Computed values

Q: What does PBEsol give for amorphous Ru36Si54N10 (melt-quenched) (remark: a learned potential made the glass)?
A: The ρ is 6.59 g/cc.

Q: What does r²SCAN+rVV10 give for monoclinic (P21/c) HfO2 where Al occupies 3.12% of the cation sites and H occupies 1.56% of the anion sites (stress-free, Hf31AlO63H SQS supercell, one configuration)?
A: The ρ is 9.972 g/cc and the effective infrared-active mode frequency is 353 cm-1.

Q: What does r²SCAN+rVV10 give for Si,Ti-codoped polar orthorhombic HfO2 (Pca2₁) with 6.25% Si and 6.25% Ti on the cation sites (stress-free, Hf28Si2Ti2O64 SQS supercell, one configuration) (remark: the polar phase is strongly distorted)?
A: The ρ is 9.693 g/cc and the effective infrared-active mode frequency is 280 cm-1.

Q: What does rev-vdW-DF2 give for solid Y(thd)3(bipy) (hypothetical molecular crystal, P-1, primitive cell containing 2 f.u., structure prototype: the Dy analog)?
A: The mass density is 1.244 g/cc and the lowest non-acoustic phonon frequency at the Gamma point is 28 cm-1.

Task: estimate the r²SCAN+rVV10 result for Pca2₁ Hf0.5Zr0.5O2:N (3.12% anion-site substitution, 1.56% of O sites vacant for charge compensation) ((111) film, equibiaxial strain +2%, one SQS realization, cell contents Hf16Zr16O61N2).
Answer: ρ 8.021 g/cc and effective infrared-active mode frequency 287 cm-1

Q: What does PBEsol give for randomly placed Si vacancies in TiSi in #62 (starting from ferromagnetic order, with defects on 12% of silicon positions, or 6.2 out of 100 sites in the crystal) (remark: relaxed without spin)?
A: The mass density is 4.22 g/cc and the ΔV/V_0 vs. the defect-free crystal with equal site count (uncertainty ≥ 0.5 percentage points) is -2.0 %.

Q: What does PBEsol give for randomly placed Y atoms on Al sites in Al3Y in #194 (concentration 8% on the aluminum sublattice, 6.2 per 100 sites overall)?
A: The mass density is 3.82 g/cc and the ΔV/V_0 vs. the defect-free crystal with equal site count (uncertainty ≥ 0.5 percentage points) is 5.1 %.

Q: What does PBEsol give for non-crystalline Ti60Si15O25 (prepared by the melt-quenching technique) (remark: a learned potential made the glass)?
A: The ρ is 4.60 g/cc.

Task: estimate the PBEsol result for randomly placed Ge atoms on Al sites in Al in #225 (12.0 defects per 100 lattice sites).
Answer: mass density 3.28 g/cc and ΔV/V_0 vs. the defect-free crystal with equal site count (uncertainty ≥ 0.5 percentage points) 1.4 %

Task: estimate the PBEsol result for randomly placed Ti atoms on W sites in W in Im-3m (6.0 per 100 lattice sites).
Answer: mass density 18.8 g/cc and ΔV/V_0 vs. the defect-free crystal with equal site count (uncertainty ≥ 0.5 percentage points) -0.3 %

Q: What does r²SCAN+rVV10 give for Ho-doped m-ZrO2 (P21/c), 12.5 cat% Ho, with 3.12% compensating O vacancies (stress-free, Zr28Ho4O62 SQS supercell, one configuration)?
A: The ρ is 6.116 g/cc and the effective infrared-active mode frequency is 337 cm-1.

Q: What does rev-vdW-DF2 give for solid Os(cod)(C7H5F3) (C7H5F3 has SMILES FC(F)(F)c1ccccc1) (molecular crystal, space group P212121, 4 formula units per primitive cell, hypothetical packing copied from the Ru analogue)?
A: The mass density is 2.310 g/cc, the smallest of the lattice parameters a, b and c is 8.196 Å, the middle lattice constant is 10.980 Å and the greatest of the three unit-cell edge lengths is 14.204 Å.

Task: estimate the PBEsol result for randomly placed Ag atoms on Al sites in NiAl in #221 (concentration 6% on the aluminum sublattice, 2.8 per 100 sites overall).
Answer: mass density 6.36 g/cc and ΔV/V_0 vs. the defect-free crystal with equal site count (uncertainty ≥ 0.5 percentage points) 1.0 %

Q: What does rev-vdW-DF2 give for solid Os(C16H20) (C16H20 has SMILES CC(C)(c1ccc[cH-]1)C(C)(C)c1ccc[cH-]1) (molecular crystal, space group P21/c, 12 formula units per primitive cell, hypothetical packing copied from the Ru analogue)?
A: The mass density is 2.122 g/cc and the length of the crystallographic unique axis is 32.518 Å.

Task: estimate the PBEsol result for amorphous Ti45Si30N25 (melt-quenched) (remark: a learned potential made the glass).
Answer: ρ 4.27 g/cc

Q: What does PBEsol give for non-crystalline Ru45Al30C25 (prepared by the melt-quenching technique) (remark: some light atoms bonded to each other; a learned potential made the glass)?
A: The ρ is 7.65 g/cc.

Task: estimate the PBEsol result for randomly placed Cu atoms on Rh sites in Rh in #225 (2.9 defects per 100 lattice sites).
Answer: mass density 12.6 g/cc and ΔV/V_0 vs. the defect-free crystal with equal site count (uncertainty ≥ 0.5 percentage points) -0.3 %

Q: What does r²SCAN+rVV10 give for beryllium-doped wurtzite ZnO (8.33% of cation sites) ((0001) film, equibiaxial strain +3%, one SQS realization, cell contents Zn44Be4O48)?
A: The ρ is 5.534 g/cc, the effective frequency of polar phonons polarised perpendicular to c is 396 cm-1 and the effective IR-active phonon frequency for E ∥ c is 364 cm-1.

Task: estimate the rev-vdW-DF2 result for solid Sr(hmds)2(tmeda) (molecular crystal, space group C2/c, 2 formula units per primitive cell).
Answer: mass density 1.178 g/cc and length of the crystallographic unique axis 17.388 Å

Task: estimate the rev-vdW-DF2 result for solid MnSn(CO)5Cl3 (molecular crystal, space group P21/c, 8 formula units per primitive cell).
Answer: mass density 2.371 g/cc, length of the crystallographic unique axis 13.110 Å and lowest non-acoustic phonon frequency at the Gamma point 20 cm-1

Q: What does rev-vdW-DF2 give for solid Fe(C10H16NO2)(hmds) (C10H16NO2 has SMILES CC([O-])=CC(C)=NCC1CCCO1) (molecular crystal, space group P21/c, Z = 4 in the primitive cell)?
A: The mass density is 1.258 g/cc and the length of the crystallographic unique axis is 9.357 Å.

Task: estimate the rev-vdW-DF2 result for solid Ti(C5H4tBu)(C5H7N2)Cl2 (C5H7N2 has SMILES Cc1cc(C)[n-]n1) (molecular crystal, space group P-1, Z = 2 in the primitive cell).
Answer: mass density 1.443 g/cc and lowest non-acoustic phonon frequency at the Gamma point 33 cm-1

Q: What does PBEsol give for non-crystalline Ti24W36N40 (prepared by the melt-quenching technique) (remark: its elements have begun to separate, so it may depend on the cell's size; a learned potential made the glass)?
A: The ρ is 11.4 g/cc.

Task: estimate the rev-vdW-DF2 result for solid Fe(C17H29)(C13H19) (C17H29 has SMILES CC(C)(C)c1cc(C(C)(C)C)[c-](C(C)(C)C)c1, C13H19 has SMILES C=C(C)[CH-]C1=CCC2CC1C2(C)C) (crystal type: molecular, space group: P212121, formula units per primitive cell: 4).
Answer: mass density 1.201 g/cc, smallest of the lattice parameters a, b and c 9.536 Å, middle lattice constant 14.782 Å and greatest of the three unit-cell edge lengths 18.226 Å

Q: What does PBEsol give for non-crystalline Ta72Al18N10 (prepared by the melt-quenching technique) (remark: a learned potential made the glass)?
A: The ρ is 13.9 g/cc.

Q: What does PBEsol give for amorphous Ti36Si54O10 (melt-quenched) (remark: not fully relaxed; a learned potential made the glass)?
A: The ρ is 3.97 g/cc.

Task: estimate the PBEsol result for randomly placed Ag atoms on Al sites in CuAl2 in #140 (concentration 9% on the aluminum sublattice, 6.2 per 100 sites overall).
Answer: mass density 5.06 g/cc and ΔV/V_0 vs. the defect-free crystal with equal site count (uncertainty ≥ 0.5 percentage points) 0.1 %

Q: What does PBEsol give for randomly placed Ar atoms on Ta sites in Ta in #229 (6.0 defects per 100 lattice sites) (remark: many defects may have changed form on relaxing)?
A: The mass density is 16.1 g/cc and the ΔV/V_0 vs. the defect-free crystal with equal site count (uncertainty ≥ 0.5 percentage points) is 1.6 %.

Q: What does PBEsol give for non-crystalline Ti30W45N25 (prepared by the melt-quenching technique) (remark: its elements have begun to separate, so it may depend on the cell's size; a learned potential made the glass)?
A: The ρ is 12.5 g/cc.

Task: estimate the PBEsol result for non-crystalline Ru72Si18O10 (prepared by the melt-quenching technique) (remark: its elements have begun to separate, so it may depend on the cell's size; a learned potential made the glass).
Answer: ρ 9.99 g/cc

Q: What does r²SCAN+rVV10 give for vacancy-compensated Nd-doped Pca2₁ ZrO2, Nd on 6.25% of cation sites and vacancies on 1.56% of O sites ((111) film, equibiaxial strain +2%, one SQS realization, cell contents Zr30Nd2O63)?
A: The ρ is 5.946 g/cc and the effective infrared-active mode frequency is 265 cm-1.

Q: What does PBEsol give for amorphous Ta54Ti36N10 (melt-quenched) (remark: a learned potential made the glass)?
A: The ρ is 11.9 g/cc.